Computed values

1. a-InGaZnO₄ at a low density of 5.24 g/cm³, Ga atom (bonded to 5 O; 3.89 Å from the defect) at an O vacancy (charge 0; the missing O was bonded to 2 In and 2 Zn; nearest metals In at 1.7 Å, Zn at 1.9 Å, In at 2.1 Å, Zn at 2.1 Å and Ga at 3.4 Å): HSE06 on r²SCAN geometries (remark: such values missed their lab check; a learned potential made the glass) C_Q(⁷¹Ga) -17.0 MHz